Calculated properties

Within rev-vdW-DF2, CH3(ads) on Si-terminated t-MoSi2(112) (F precoverage = 16.9 nm⁻²) (1.24 nm² cell) (remark: the surface itself rearranges; the layer rearranges into a higher form than its reference, and a lower one may exist; the layer has a lower arrangement that the search missed; may include a further rebuilding of the surface) is found to have a minimum bond length from adsorbed-species carbon to surface silicon of 1.88 Å and a longest C-H bond length in the adsorbate of 1.10 Å. Within rev-vdW-DF2, CH2 adsorbed on Si-terminated TaSi2(10-12) precovered with 7.9 CH3 per nm² (1.53 nm² cell) (remark: the surface itself rearranges; an adsorbed state may be short-lived; the layer has a lower arrangement that the search missed) is found to have a minimum bond length from adsorbed-species carbon to surface silicon of 1.90 Å, a minimum bond length from adsorbed-species carbon to surface tantalum of 2.49 Å, a minimum bond length from adsorbed-species hydrogen to surface tantalum of 2.08 Å and a longest C-H bond length in the adsorbate of 1.16 Å. Within rev-vdW-DF2, C2H4 adsorbed on Si-terminated PtSi(011) (axes b < a < c) precovered with 15.8 Si per nm² (1.58 nm² cell) (remark: the surface itself rearranges; the layer rearranges into a higher form than its reference, and a lower one may exist; the search may have missed a lower arrangement of the layer) is found to have a minimum bond length from adsorbed-species carbon to surface silicon of 1.91 Å, a d(C–H) in the adsorbate of 1.10 Å and a d(C–C) in the adsorbate of 1.55 Å.